detailed balance with unit sticking on rev-vdW-DF2 gives NH3 adsorbed on Si-terminated hexagonal MoSi2(10-11) (remark: this method missed its lab check on binding energies) a log₁₀ of the desorption rate coefficient in s⁻¹ at 200 °C of 7.0, a log₁₀ of the desorption rate coefficient in s⁻¹ at 300 °C of 8.5 and a log₁₀ of the desorption rate coefficient in s⁻¹ at 400 °C of 9.5.